Calculated properties

At the PBE+D3(BJ) level, GaAl2N3 in P6_3mc (remark: doubtful: it includes the strain energy of another functional's geometry) shows an energy relative to the P3m1 order with 17% unlike pairs of 1.012 meV/atom.
According to optB88-vdW, In4Se3S in P-6m2 (remark: doubtful: it includes the strain energy of another functional's geometry) has an energy relative to the P3m1 order with 17% unlike pairs of -0.095 meV/atom.
According to hybrid DFT (HSE06), ordered Mg0.5Zn0.5O in P3m1 (P3m1-type order, 33% pairs of dissimilar atoms) (remark: doubtful: it includes the strain energy of another functional's geometry) has an energy relative to the P3m1 order with 17% unlike pairs of -2.164 meV/atom.